## monoclinic ZrO2, Si substituting for Zr next to Si substituting for Zr, charge -1, spin 1/2, about C1 symmetry, nucleus: Zr with 7 O at 2.07 to 2.26 Å, 3.37 Å from the atom with the most spin
HSE06 results
remark: hardly checked against measurements for such a metal; this charge is never the stable one; the orbital term is left out, and may be large; the isotropic part lacks core polarization
b(⁹¹Zr) (axial hf coupling, A∥ = a + 2b): -4.89 MHz

## zircon (ZrSiO4), Si-site vacancy next to F substituting for O, charge 0, spin 1/2, about Cs symmetry, nucleus: Zr with 8 O at 2.14 to 2.20 Å, 2.16 Å from the atom with the most spin
HSE06 results
remark: the isotropic part lacks core polarization
b(⁹¹Zr) (axial hf coupling, A∥ = a + 2b): -0.42 MHz

## HfZrO4 [Pc], W substituting for Hf next to Ga substituting for Hf, polar orthorhombic phase, Hf and Zr in alternate (001) planes, charge -1, spin 1, about C1 symmetry, nucleus: Zr with 7 O at 2.08 to 2.29 Å, 3.38 Å from the atom with the most spin
DD-PBE0 on HSE06 geometries results
remark: hardly checked against measurements for such a metal; the isotropic part lacks core polarization
b(⁹¹Zr) (axial hf coupling, A∥ = a + 2b): -0.53 MHz